Calculated properties

r2SCAN+rVV10 run on Rb3HI2 (P-3m1, #164) finished: computed E_g = 3.7 eV
HSE06 run on Tl3Y2BiS6 (C2/m, #12) finished: computed E_g = 1.6 eV
HSE06 run on CoRh3Sb4 (Pm, #6) finished: computed E_g = 0.0 eV
HSE06 run on FeZrSbO6 (P312, #149) finished: computed E_g = 3.6 eV
HSE06 run on CdAl4P4Se (R3m) finished: computed E_g = 2.3 eV
HSE06 run on Er(OH)2Br (P21/m, #11) (remark: 4f levels left out) finished: computed E_g = 5.2 eV
r²SCAN run on TaZn8 (I4/mmm, #139) finished: computed E_g = 0.0 eV
HSE06 run on NaAlSiO4 (P213, #198) finished: computed E_g = 6.3 eV
r²SCAN run on Tb6Ni2Sn (Immm, #71) (remark: 4f levels left out) finished: computed E_g = 0.0 eV
HSE06 run on SrIrO4 (Pbcm) finished: computed E_g = 1.2 eV
HSE06 run on Cu3InSe4 (I-42m, #121) finished: computed E_g = 0.0 eV
HSE06 run on Cs2K3NpO6 (C2/m, #12) finished: computed E_g = 3.3 eV